formula; functional; result
P42/mnm TaO2(110) on I-42d ZnSiAs2(100); r2SCAN+rVV10; "shortest distance across 1.67 Å; interface dipole -0.39 eV"
YRh2(110) (Fd-3m) on an aluminum phosphide (110) (F-43m) substrate; r2SCAN+rVV10; "shortest distance across 2.23 Å; interface dipole -0.56 eV"
tantalum disilicide (10-10) (P6_422) on a Ce2N2Se(01-11) (P-3m1) substrate; r2SCAN+rVV10; "shortest distance across 1.77 Å; interface dipole -0.09 eV"
lanthanum(0001) (P6_3/mmc) on a BaAgP(10-10) (P6_3/mmc) substrate; r2SCAN+rVV10; "shortest distance across 2.97 Å; interface dipole -0.02 eV"
Cr5B3(001) (I4/mcm) on a magnesium selenide (100) (Fm-3m) substrate; r2SCAN+rVV10; "shortest distance across 2.53 Å; interface dipole 1.39 eV"
ruthenium(10-10) (P6_3/mmc) on a germanium telluride (100) (Fm-3m) substrate; r2SCAN+rVV10; "shortest distance across 2.44 Å; interface dipole 0.38 eV"
copper cadmium tin sulfide (001) (I-42m) on a Cu3VS4(100) (P-43m) substrate; r2SCAN+rVV10; shortest distance across 2.26 Å
ThNi2(10-10) (P6/mmm) on a niobium iron antimonide (110) (F-43m) substrate; r2SCAN+rVV10; "shortest distance across 2.36 Å; interface dipole 0.73 eV"